reaction HI* → H* + I* on Ru(0001) precovered with 0.6 cymene per nm², 1.59 nm² cell, cymene: p-cymene / r²SCAN+rVV10//rev-vdW-DF2 (remark: not checked against measurements; an adsorbed state may be short-lived) / ΔE_r (each adsorbed species calculated separately): -2.37 eV
bare Pt(111), reaction Et* + H* → C2H6 (ligand's removal by adsorbed hydrogen; following C2H6 → Et* + H*), 1.07 nm² cell / RPBE//r²SCAN+rVV10 (remark: not checked against measurements; its electronic state is in doubt) / reaction energy to the separated products: -0.37 eV / surface reaction energy excluding product desorption: -0.12 eV / energy of desorption of the gaseous product: -0.24 eV
CH₃C* → CH₂C* + H* step on a θ-CuAl₂(101) slab with mixed Al/Cu termination / optB88-vdW//rev-vdW-DF2 (remark: not checked against measurements; the surface itself rearranges) / ΔE_r (each adsorbed species calculated separately): 0.12 eV
reaction Zr(N(CH3)2)2(Cp)* → Zr(N(CH3)2)2* + (Cp)* on Al-terminated D023-ZrAl3(110) / optB88-vdW//rev-vdW-DF2 (remark: this method puts whole depositions too far uphill) / ΔE_r (each adsorbed species calculated separately): 0.90 eV
reaction Ti(CH3)2Cp2* → Ti(CH3)Cp2* + CH3* on Si/Ti-terminated Ti5Si3(0001) / r²SCAN+rVV10//rev-vdW-DF2 (remark: this method puts whole depositions too far uphill; run without spin, with rev-vdW-DF2's change with spin added; the program warned about an electronic state; an adsorbate's ring lies on the surface, and has nearly left its metal) / ΔE_r (each adsorbed species calculated separately): -3.10 eV
InF₃ surface with (011̄2) orientation, ligand transfer F* + BCl3 → Cl* + BFCl2, which hands Cl to a top In atom (originally bonded to 6 F; already with 2 Cl in place of as many F), 1.17 nm² supercell / HSE06-D3(BJ)//r²SCAN+rVV10 (remark: not checked against measurements; other bonds change too) / reaction energy with products still adsorbed, relative to the separated reactants: -1.22 eV
surface reaction Al(N(CH₃)₂)(ads) → Al(ads) + N(CH₃)₂(ads) on Ni₂Al₃(101̄1) with Al termination / optB88-vdW//rev-vdW-DF2 (remark: this method puts whole depositions too far uphill) / ΔE_r (each adsorbed species calculated separately): -0.52 eV
methylated silica glass (SiCOH) with three Si atoms per methyl group (simulation cell Si₃₀C₁₀O₅₅H₃₀), reaction Si-CH3 + CH3OH → Si-OCH3 + CH4 of one molecule with one Si-CH3 bond, attack at the Si of one SiO3C1 unit, 1.83 Å bond picked for low saddle-point energy, leaving C attached to 3 H and 1 Si at 108°, 112° and 113° to this bond / PBE0-D3(BJ) on r²SCAN+rVV10 geometries (remark: the same calculation in r2SCAN+rVV10 missed its lab check on reaction energies; the glass is a bond-switching model) / overall reaction energy from the separated molecule and glass to the reacted glass and gaseous by-product (negative if exothermic): -1.19 eV
the reaction SiF2I2* → SiF2I* + I* on Si-terminated hexagonal MoSi2(10-11) / optB88-vdW//rev-vdW-DF2 (remark: not checked against measurements; the surface itself rearranges) / ΔE_r (each adsorbed species calculated separately): -1.30 eV
reaction Rh(EtCp)(chd)* → Rh(chd)* + (EtCp)* on Rh(100), chd: 1,3-cyclohexadiene / optB88-vdW//rev-vdW-DF2 (remark: this method puts whole depositions too far uphill) / ΔE_r (each adsorbed species calculated separately): -2.83 eV
HCl* dissociation to Cl* + H* on Cl-precovered (5.6 nm⁻²) Al-terminated RuAl(100), supercell area of 1.07 nm² / RPBE//rev-vdW-DF2 (remark: not checked against measurements; an adsorbed state may be short-lived; the search may have missed a lower arrangement of the layer) / ΔE_r (each adsorbed species calculated separately): -0.93 eV
clean, dimer-reconstructed Si₀.₅Ge₀.₅(100) with buckled dimers in a p(2×2) cell, etch step (*Ge)2(*SiCl)GeCl → the surface without it + GeCl2(g) (GeCl2 leaving, with its neighbour's Cl; once the site has reacted with 1 Cl2), cell area 1.22 nm² / r²SCAN+rVV10 (remark: this method missed its lab check on desorption; for the first to leave a perfect terrace; one random arrangement of the alloy) / reaction energy to separated products: 4.72 eV
reaction Al(N(CH3)2)2(Cp)* → Al(N(CH3)2)(Cp)* + N(CH3)2* on Al/Cu-terminated η2-CuAl(001) (axes b < c < a) / RPBE//rev-vdW-DF2 (remark: this method puts whole depositions too far uphill; an adsorbate's ring lies on the surface, and has nearly left its metal) / ΔE_r (each adsorbed species calculated separately): -0.19 eV
Si(110), with one F on each top Si atom, etch step (*Si)(*SiF)2SiF + F(g) → Si-F-Si, with the radical bridging the two atoms whose bond has parted (F• breaking the Si-Si chain bond), 1.25 nm² cell / r²SCAN+rVV10 (remark: not checked against measurements; a structure isn't fully relaxed) / reaction energy with the separated reactants as the zero of energy: -2.93 eV
amorphous Si₂N₂O surface with 1.7 NH₂/nm², 3.4 OH/nm² and 3.4 NH/nm², etch step (*O)SiF3 + H2O(g) → *OH + SiF3(OH)(g) (H2O breaking the last Si-O back bond; once the site has reacted with 2 HF; the site also has a dative bond to *NH2), the Si atom with initial neighbours F 1.64 Å, F 1.64 Å, F 1.67 Å, N 1.74 Å, O 1.77 Å, cleaving its 1.77 Å bond, 1.18 nm² slab cell / r²SCAN+rVV10 (remark: not checked against measurements; its edge-sharing tetrahedra may be unusually reactive; one patch of a glass that a learned potential made; one site of one small amorphous model; other bonds change too; the reference surface relaxed to a lower form; the surface is metastable, as it has a lower form) / net energy change from isolated reactants to isolated products: 0.11 eV / relative energy of the adsorbed product state (separated reactants = 0): -0.65 eV / desorption energy E_des of the volatile product: 0.75 eV
hydrogen transfer to the surface (SiH₃Cl* → SiH₂Cl* + H*) on Si-terminated TaSi₂(101̄2) with an initial Si adatom density of 11.8 nm⁻², supercell area of 1.53 nm² / r²SCAN+rVV10//rev-vdW-DF2 (remark: not checked against measurements) / ΔE_r (each adsorbed species calculated separately): -1.33 eV